Computed values

Task: estimate the LAK on r2SCAN geometries result for an O atom (bonded to 2 In and 2 Zn; 3.05 Å from the defect) at an O vacancy holding one H (charge +1; as H on metal; the missing O was bonded to 2 In and 1 Ga; nearest metals Ga at 1.8 Å, In at 2.0 Å, In at 2.4 Å, Zn at 3.2 Å and Zn at 3.3 Å) in melt-quenched amorphous InGaZnO₄ (quench rate 3 K/ps) (remark: such values missed their lab check; a learned potential made the glass).
Answer: ¹⁷O quadrupole coupling C_Q (eQV_zz/h) 2.48 MHz

Q: What does r2SCAN meta-GGA give for an O atom (bonded to 2 Ga and 2 Zn; 2.60 Å from the defect) at an O vacancy holding one H (charge +1; as H on metal; the missing O was bonded to 3 Ga; nearest metals Ga at 1.9 Å, Ga at 2.4 Å, Ga at 2.6 Å, Ga at 3.0 Å and Zn at 3.3 Å) in amorphous gallium-zinc oxide (2:1 Ga:Zn) (remark: such values missed their lab check; a learned potential made the glass; includes a lasting rearrangement of the glass)?
A: The ¹⁷O quadrupole coupling C_Q (eQV_zz/h) is 3.19 MHz and the electric field gradient asymmetry parameter is 0.62.

Task: estimate the LAK on r2SCAN geometries result for an O atom (bonded to 3 Ga; 3.25 Å from the defect) at an O vacancy (charge +2; the missing O was bonded to 1 In and 2 Ga; nearest metals Ga at 2.4 Å, In at 2.5 Å, Ga at 2.9 Å, Ga at 2.9 Å and Ga at 3.3 Å) in amorphous In-Ga-Zn oxide (In:Ga:Zn = 1:4:1) (remark: such values missed their lab check; a learned potential made the glass).
Answer: ¹⁷O quadrupole coupling C_Q (eQV_zz/h) 4.20 MHz

Q: What does r2SCAN meta-GGA give for an O atom (bonded to 1 Ga and 3 Zn; 3.13 Å from the defect) at interstitial H (charge -1; as a hydroxyl; nearest metals Ga at 2.4 Å, Zn at 2.5 Å, Zn at 2.5 Å, In at 2.5 Å and Zn at 2.6 Å) in amorphous indium gallium zinc oxide with an atomic ratio of In:Ga:Zn = 2:1:3 (remark: such values missed their lab check; a learned potential made the glass; it may ionize in a larger cell; metals trap two of the electrons, and in HSE06 such forms are almost never as stable as charge +1; includes a lasting rearrangement of the glass)?
A: The ¹⁷O quadrupole coupling C_Q (eQV_zz/h) is -1.83 MHz and the electric field gradient asymmetry parameter is 0.32.

Q: What does LAK on r2SCAN geometries give for an O atom (bonded to 1 In and 2 Ga; 3.66 Å from the defect) at interstitial H (charge +1; as a hydroxyl; nearest metals Ga at 2.3 Å, Ga at 2.6 Å, Ga at 2.6 Å, Ga at 2.7 Å and Ga at 2.9 Å) in amorphous indium-gallium oxide (1:5 In:Ga) (remark: such values missed their lab check; a learned potential made the glass)?
A: The ¹⁷O quadrupole coupling C_Q (eQV_zz/h) is 6.16 MHz.

Task: estimate the HSE06 on r2SCAN geometries result for an O atom (bonded to 2 Ga and 1 Zn; 3.09 Å from the defect) at interstitial H (charge -1; as a hydroxyl; nearest metals Ga at 2.3 Å, Ga at 2.8 Å, In at 2.9 Å, Zn at 2.9 Å and In at 3.3 Å) in amorphous indium gallium zinc oxide with an atomic ratio of In:Ga:Zn = 2:2:1 (remark: such values missed their lab check; a learned potential made the glass; metals trap two of the electrons, and in HSE06 such forms are almost never as stable as charge +1; includes a lasting rearrangement of the glass).
Answer: ¹⁷O quadrupole coupling C_Q (eQV_zz/h) 5.26 MHz

Q: What does LAK on r2SCAN geometries give for an O atom (bonded to 1 Ga and 2 Zn; 3.14 Å from the defect) at an O vacancy (charge +2; the missing O was bonded to 1 Ga and 3 Zn; nearest metals Ga at 2.1 Å, Zn at 2.4 Å, Zn at 2.4 Å, Zn at 2.6 Å and Zn at 2.9 Å) in amorphous indium gallium zinc oxide with an atomic ratio of In:Ga:Zn = 1:3:6 (remark: such values missed their lab check; a learned potential made the glass; includes a lasting rearrangement of the glass)?
A: The ¹⁷O quadrupole coupling C_Q (eQV_zz/h) is 4.65 MHz.

Task: estimate the HSE06 on r2SCAN geometries result for an O atom (bonded to 3 In and 1 Ga; 3.98 Å from the defect) at interstitial H (charge -1; as a hydroxyl; nearest metals In at 2.6 Å, In at 2.6 Å, In at 2.7 Å, Ga at 2.8 Å and Ga at 2.9 Å) in amorphous indium-gallium oxide (3:1 In:Ga) (remark: such values missed their lab check; a learned potential made the glass; it may ionize in a larger cell; metals trap two of the electrons, and in HSE06 such forms are almost never as stable as charge +1).
Answer: ¹⁷O quadrupole coupling C_Q (eQV_zz/h) -2.29 MHz